Simulation summary

SOBr2 (space group P21/c), at 1 GPa
functional: rev-vdW-DF2
a: 8.745 Å
lattice parameter b: 5.892 Å
unit cell dimension c: 7.599 Å
density ρ: 3.569 g/cc
mean NN distance: 1.892 Å
average first-shell bond length around the Br site: 2.314 Å

Mn2V3AlS8 (space group R-3m, no. 166)
functional: r2SCAN
volume: 18.7 Å³/atom

FeB (space group P-6m2)
functional: HSE12s
calculated energy gap: 0.00 eV
experiment: FeB (Pnma): band gap 0 eV (a metal, no gap)

Ba3Tl2O6 (space group I4/mmm, no. 139), constrained to the Ba3In2O6 lattice
functional: r2SCAN
reflectance at 589 nm: 16.21 %
index of refraction n for 589 nm light: 2.299
absorption index k at 589 nm: 0.303
index of refraction n for 193 nm light: 2.140
absorption index k at 193 nm: 0.920

CrAu3 (space group Pm-3m, no. 221)
functional: LDA
enthalpy of formation: 0.19 eV per atom

LaIr2SnSi (space group I4mm, no. 107), constrained to the LaIr2GeSi lattice
functional: HSE06
DOS near EF (about ±0.2 eV): 0.263 states/eV per atom

TiNbMo6 (space group P4/mmm), +4.5% shear strain between [110] and [001]
functional: LAK
DOS near EF (about ±0.2 eV): 0.565 states/eV per atom

Ag2Cu5 (space group I4/mmm, no. 139), initial space group I4/mmm
functional: r²SCAN+D4
DOS near EF (about ±0.2 eV): 0.281 states/eV per atom

Sc4P2SbAsO16 (space group Immm, no. 71), uniaxially strained by -1.2% along [010]
functional: r2SCAN
maximum distance from Sb to its first-shell neighbors: 2.048 Å
avg. transverse strain εT: 0.100 %

Zr2FeSi2 (space group C2/m, no. 12)
functional: r2SCAN
volume: 16.0 Å³/atom

C16H28N2S2Zn (space group C2, no. 5)
functional: LDA
electron band mass: 2.41 m_e

W (space group I4/mmm)
functional: LDA
remark: doubtful: the cell is unstable against strain in DFT
C11: 501.8 GPa
C12: 229.0 GPa
C13: 246.2 GPa
C33: 403.3 GPa
C44: 32.35 GPa